wurtzite-structure Al$_{0.75}$Sc$_{0.25}$N with 4.17% of its cation sites occupied by Gd (zero external stress, random alloy modelled by one Al$_{34}$Sc$_{12}$Gd$_{2}$N$_{48}$ SQS) was studied in HSE06 (remark: the same calculation in r2SCAN+rVV10 missed its lab check), where its optical permittivity perpendicular to c equals 4.73 and its optical permittivity along c equals 4.90.
the gas-phase reaction SiF3(OiPr) → SiF3(OH) + propene was studied in transition-state theory on ωB97M(2)//PBE0-D3(BJ) (remark: not checked against measurements), where its log10 of the high-pressure rate constant in s⁻¹ (200 °C) equals -11.7, its log10 of the high-pressure rate constant in s⁻¹ (300 °C) equals -7.2 and its log10 of the high-pressure rate constant in s⁻¹ (400 °C) equals -4.1.
Within LDA, wurtzite-structure Al$_{0.75}$Sc$_{0.25}$N with 16.7% of its cation sites occupied by Y ((0001) monodomain film, in-plane biaxial strain 0%, a single quasi-random Al$_{28}$Sc$_{12}$Y$_{8}$N$_{48}$ configuration) (remark: the same calculation in r2SCAN+rVV10 missed its lab check) is found to have a piezoelectric constant d33,f of a clamped film (along its normal) of 16.09 pm/V.
the cleavage of the Si–F bond by water, assisted by H$_{3}$PO$_{4}$, in the Si(SiH$_{3}$)$_{3}$–F cluster model of halogen-etched silicon in aqueous solution (direct reaction in 1 M etchant without forming an adduct, 3 extra explicit solvent waters) was studied in PBE0-D3(BJ)/SMD//B3LYP-D4 (remark: this method missed its lab check; the change with temperature is unreliable), where its log10 of the Eyring rate per bond in s⁻¹ (80 °C, 1 mol/L of etchant) equals 0.2 and its log10 of the Eyring rate per bond in s⁻¹ (160 °C, 1 mol/L of etchant) equals 0.6.
Sb on the B site in boron nitride (BN) (F$\bar{4}$3m) (neutral point defects, number density 1·10²⁰ cm⁻³) was studied in HSE06 (partly with r²SCAN force constants) + T-matrix and Boltzmann transport (remark: the same calculation in r2SCAN missed its lab check; from a small supercell, whose images affect the defect strongly), where its lattice thermal conductivity at 300 K (free paths limited by boundaries to 20 nm) equals 49.7 W/(m K), its lattice thermal conductivity at 300 K (free paths limited by boundaries to 100 nm) equals 101 W/(m K) and its lattice thermal conductivity at 300 K (free paths limited by boundaries to 1000 nm) equals 146 W/(m K).
Within r²SCAN+rVV10, a wurtzite GaN(0001) thin film sandwiched between RuAl(110) electrodes under short-circuit conditions (8 cation planes thick, CsCl-type RuAl strained to fit the film, abrupt single-domain model, at the interface that the polarization points away from) (remark: not checked against measurements; the electrode is strained by up to 7.6%) is found to have a distance from the film's outermost cations to the electrode's first plane of 2.75 Å, a buckling of the electrode's first plane of 0.39 Å, a Bader charge of the nearer half of the electrode of 3.74 e/nm², a mean Bader charge of the film's outermost N of -1.53 e and a greatest height of the film's N beyond its outermost cations of 0.85 Å.
Within ωB97M(2)//PBE0-D3(BJ), the gas-phase reaction Pb(OiPr)2 → PbH(OiPr) + Me2CO (remark: not checked against measurements; the saddle lies below the separated products) is found to have an activation enthalpy at 298 K (one step) of 102.5 kJ/mol.
The reaction CCTBA → Co2(CO)5(C6H10)* + CO (CCTBA = dicobalt hexacarbonyl tert-butylacetylene) on amorphous SiO2 with 4.1 OH per nm² (1.45 nm² cell, gas at 10 Pa) was studied in transition-state theory on r²SCAN+rVV10 (remark: this method missed its lab check on sticking probabilities; a lower path may exist; one patch of a glass that a learned potential made; the saddle may be that of another motion; the slab has a lower form), where its Arrhenius activation energy of the reaction from the adsorbed state (250 °C) equals 1.87 eV, its log10 of the prefactor of the reaction from the adsorbed state in s⁻¹ (250 °C) equals 15.2, its log10 of the rate constant of the reaction from the adsorbed state in s⁻¹ (250 °C) equals -2.9, its log10 of the reverse rate constant in s⁻¹ (250 °C) equals 8.4 and its log10 of the reaction probability per collision (250 °C) equals -12.8.
Within HSE06 on r²SCAN geometries, an O atom (bonded to 2 In and 2 Zn; 3.70 Å from the defect) at interstitial H (charge +1; as a hydroxyl; nearest metals Ga at 2.5 Å, In at 2.7 Å, Zn at 3.0 Å, In at 3.2 Å and Ga at 3.6 Å) in a-InGaZnO$_{4}$ cooled at a rate of 270 × 10¹² K/s (remark: such values missed their lab check; a learned potential made the glass) is found to have a quadrupole coupling C_Q of ¹⁷O of -1.81 MHz.
Ba3Rh4Ge16 (I4/mmm) (r2SCAN structure) was studied in HSE06 + Boltzmann transport with a constant mean free path (remark: the same calculation in r2SCAN missed its lab check), where its ordinary weak-field Hall coefficient at 295 K (negative if electron-like) (field along a) equals 2.12 ×10⁻¹⁰ m³/C, its ordinary weak-field Hall coefficient at 295 K (negative if electron-like) (field along c) equals 1.95 ×10⁻¹⁰ m³/C and its ordinary weak-field Hall coefficient at 295 K (negative if electron-like) (averaged over directions) equals 2.06 ×10⁻¹⁰ m³/C.
Within ωB97M-V//r²SCAN+rVV10, the reaction Hf(HCOO)2* + 2 F* → Hf vacancy + HfF2(HCOO)2(g) at a top Hf atom (originally bonded to 6 F) on non-crystalline HfF$_{4}$ (surface area of 1.39 nm² per cell) (remark: not checked against measurements; one site of one small amorphous model) is found to have a desorption energy of the etch product of 3.80 eV.
Within scalar-relativistic MP2, a neutral Na atom interacting with a neutral Ga atom in vacuum (lowest state found, referenced to the free atoms) (remark: not checked against measurements) is found to have an interaction energy (1.6 Å apart) of 5.770 eV, an interaction energy (1.8 Å apart) of 3.031 eV, an interaction energy (2 Å apart) of 1.477 eV, an interaction energy (2.2 Å apart) of 0.486 eV, an interaction energy (2.4 Å apart) of -0.049 eV and an interaction energy (2.6 Å apart) of -0.310 eV.
Within r²SCAN+rVV10//rev-vdW-DF2, *SiClN(CH$_{3}$)$_{2}$ decomposition to *N(CH$_{3}$)$_{2}$ + *SiCl over the Si-terminated (021) facet of ZrSi$_{2}$ (lattice constants c < a < b) (remark: the same calculation in rev-vdW-DF2 missed its lab check) is found to have an activation barrier from the adsorbed reactant of 0.48 eV.
Within transition-state theory on optB88-vdW//r²SCAN+rVV10, the reaction OH* + Hacac → acac* + H2O (Hacac = acetylacetone (enol)) on amorphous WO$_{3}$ with 4.1 OH/nm² (model of the native oxide on W) (in-plane cell area 1.46 nm², pressure of the gas 10 Pa) (remark: r2SCAN+rVV10 missed its lab check on sticking probabilities; one patch of a glass that a learned potential made; with estimated vibrations) is found to have a Arrhenius activation energy of the reaction from the adsorbed state (250 °C) of 1.34 eV, a log10 of the rate constant of the reaction from the adsorbed state in s⁻¹ (250 °C) of 0.1 and a log10 of the reaction probability per collision (250 °C) of -8.6.
Al on the Mo site in 2H-molybdenum disulfide (P6$_{3}$/mmc) was studied in r²SCAN+rVV10 with HSE06 band edges (remark: the carriers may be the host's own; such peaks were too low in GaN; this method missed its lab check on levels), where its emission peak if radiative (electron capture at charge 0) equals 1.01 eV.
a free-standing (110) film of 4 cation layers cut from monoclinic (P21/c) HfO2 (bare) was studied in one-shot HSE06 on r²SCAN+rVV10 orbitals and geometries (remark: not checked against measurements; the k-mesh can miss a band edge), where its electron affinity (from the bulk band edge, mean of both faces) equals 1.23 eV.
ZrO$_{2}$ in the polar orthorhombic Pca2_1 phase ((011) film, biaxial in-plane strain of -2%) was studied in r²SCAN+rVV10 (remark: not checked against measurements), where its lattice constant a equals 5.165 Å, its lattice constant b equals 5.068 Å and its lattice constant c equals 5.072 Å.
A Cl atom (bonded to Si, and to Al of the surface) of intact adsorbed SiMe3Cl on amorphous Al$_{2}$O$_{3}$ bearing 7.2 fluorine atoms per square nanometer (adsorption density 0.90 nm⁻²) was studied in r²SCAN on r²SCAN+rVV10 geometries (remark: one small patch, and a learned potential made the glass; the surface is metastable, as it has a lower form), where its Bader charge of Cl (ground state) equals -0.79 e, its Bader charge of Cl (with the core hole, counting its charge) equals -0.03 e and its adsorbate's gain of Bader electrons with the core hole (which overstates the charge transfer) equals 0.09.
Fe on Si's site in β-Si3N4 (P63/m) (charge 0, spin 2, about Cs symmetry, nucleus: N with 2 Si at 1.73 Å and 1 Fe at 1.83 Å, 1.83 Å from the atom with the most spin) was studied in HSE06 (remark: the ground state is unsure), where its principal ¹⁴N hyperfine value (smallest in size) equals 1.04 MHz, its principal ¹⁴N hyperfine value (middle in size) equals 2.63 MHz, its principal ¹⁴N hyperfine value (largest in size) equals 7.64 MHz and its core-polarization part of the isotropic ¹⁴N hyperfine coupling equals -1.19 MHz.
Within optB88-vdW//rev-vdW-DF2, the reaction HCN* → CH* + N* on Ir(111) (remark: not checked against measurements) is found to have a reaction energy (each species adsorbed separately) of -0.82 eV.
The N-site vacancy at the screw-type threading dislocation with Burgers vector c in gallium nitride (GaN) (P6$_{3}$mc) (b = [0001], line direction [0001], lowest-energy core found, one defect every 10.4 Å along the line) was studied in r²SCAN (remark: this method missed its lab check in Si), where its binding energy to the dislocation (positive if they attract, Fermi level 1.02 eV above the valence band) equals 3.02 eV and its binding energy to the dislocation (positive if they attract, Fermi level 2.25 eV above the valence band) equals 4.29 eV.
An O vacancy (charge +2; 5.7 Å into the orthorhombic Hf0.5Zr0.5O2 from the interface; nearest its centre are O at 0.3 Å, Hf at 2.0 Å and Zr at 2.2 Å) in a stack of o-Hf$_{0.5}$Zr$_{0.5}$O$_{2}$(100) on a-SiO$_{2}$ was studied in PBEsol on HSE06 geometries (remark: atoms' shifts narrowly missed their lab check; one small model of the interface; the alloy is an ordered stand-in; atoms move off their sites; the defect has rebonded away from its first site), where its initial-state O 1s binding-energy shift caused by the defect (one atom 2.8 Å from the defect's centre, the higher in value of 2 sorts there) equals 0.36 eV, its initial-state O 1s binding-energy shift caused by the defect (mean over 2 atoms 2.9 Å from the defect's centre) equals 0.26 eV, its initial-state O 1s binding-energy shift caused by the defect (one atom 3.0 Å from the defect's centre) equals 0.23 eV, its initial-state Zr 3d binding-energy shift caused by the defect (one atom 3.2 Å from the defect's centre) equals 0.40 eV, its initial-state O 1s binding-energy shift caused by the defect (one atom 3.2 Å from the defect's centre) equals 0.50 eV and its initial-state O 1s binding-energy shift caused by the defect (one atom 3.3 Å from the defect's centre) equals 0.37 eV.
the gas-phase reaction Mg(OEt)2 → Mg(OEt) + OEt was studied in PBE0-D3(BJ) (remark: not checked against measurements), where its bond dissociation enthalpy at 298 K equals 361.2 kJ/mol and its reaction entropy at 298 K and 1 bar equals 168 J/(mol K).
an O vacancy holding two H in amorphous In-Ga-Zn oxide (In:Ga:Zn = 2:1:3) was studied in HSE06 (relaxed in HSE06) (remark: a learned potential made the glass; not checked against measurements; a larger cell would probably lower r2SCAN's barrier at some sites), where its standard deviation over sites of the lowest single-hop barrier (charge 0, from two H on metals to one H on metal and a hydroxyl) equals 0.36 eV.
Within r²SCAN+rVV10, the reaction HfCp2Me2 → Hf(C5H5)2Me* + Me* (HfCp2Me2 = bis(cyclopentadienyl)dimethylhafnium) at a full inhibitor layer of acetylacetone (enol) (bound by Hacac → C5H7O2* + ½ H2; 2.7 per nm²) on bare W(110) surface (A = 1.48 nm² per cell) (remark: not checked against measurements; from a constrained structure, not a true saddle; the inhibitors move aside, over an unknown barrier) is found to have a transition-state energy (relative to the separated reactants) of 2.07 eV, an activation barrier (from the adsorbed state) of 2.76 eV and a shift of the transition-state energy by the inhibitor (inhibited less uninhibited surface, each at its best site) of 4.47 eV.
Within r²SCAN+rVV10, the (10$\bar{1}$0) 180° domain wall in wurtzite Al$_{0.574}$Mg$_{0.213}$Zr$_{0.213}$N (IDB* zigzag inversion boundary, a single random decoration of 216 lattice sites) (remark: not checked against measurements) is found to have a wall energy of 178 mJ/m².
Within HSE06 on r²SCAN geometries, an O atom (bonded to 2 Ga and 1 Zn; 2.55 Å from the defect) at an O vacancy holding two H (charge +2; as one H on metal and a hydroxyl; the missing O was bonded to 2 In and 1 Ga; nearest metals In at 2.1 Å, In at 2.4 Å, Ga at 2.4 Å, Ga at 3.2 Å and Zn at 3.5 Å) in a-In–Ga–Zn–O with cation ratio In:Ga:Zn = 3:1:2 (remark: such values missed their lab check; a learned potential made the glass) is found to have a quadrupole coupling C_Q of ¹⁷O of 5.32 MHz.
Within DD-r²SCAN, a defect pair of a H interstitial and a Ga monovacancy in CuAu-I ordered In$_{0.5}$Ga$_{0.5}$As (P$\bar{4}$m2) (ordered alloy, lowest-energy configuration for each charge state) (remark: not checked against measurements) is found to have a relaxation volume (charge 0) of -4.3 Å³, a slope of the formation energy with tensile biaxial strain in the (001) plane (charge 0) of -6 meV/%, a slope of the formation energy with tensile strain under uniaxial stress along [100] of the tetragonal cell (charge 0, minimum over orientations) of -22 meV/% and a slope of the formation energy with tensile strain under uniaxial stress along [100] of the tetragonal cell (charge 0, maximum over orientations) of 16 meV/%.
Vacancy-assisted Ru migration in Ti$_{2}$AlN (P6$_{3}$/mmc) (substitutional on the Al site, paired with V_Al) was studied in r²SCAN (remark: not checked against measurements; activation energies built on it missed their lab check), where its migration barrier (within the (001) plane) equals 0.91 eV and its top of the highest hop in which the guest moves (above the lowest guest-vacancy pair) equals 0.91 eV.
the gas-phase DI channel e⁻ + HfHCl$_{2}$ → 2e⁻ + HfCl$_{2}$⁺ + H was studied in r²SCAN-D4//ωB97X-D3(BJ) (remark: not checked against measurements), where its thermochemical threshold energy at 0 K equals 10.50 eV.
Rh(111) with adsorbed CH$_{3}$I was studied in detailed balance with unit sticking on optB88-vdW//rev-vdW-DF2 (remark: the same calculation in rev-vdW-DF2 missed its lab check on binding energies), where its log10 of the desorption rate constant in s⁻¹ (200 °C) equals 3.3, its log10 of the desorption rate constant in s⁻¹ (300 °C) equals 5.3 and its log10 of the desorption rate constant in s⁻¹ (400 °C) equals 6.6.
Within ωB97M-V//ωB97X-D3(BJ), the gas-phase dissociative ionization e⁻ + Ge(OEt)2 → Ge(OEt) + OEt⁺ (rearranged) + 2 e⁻ (remark: not checked against measurements) is found to have a thermochemical threshold energy at 0 K of 10.16 eV.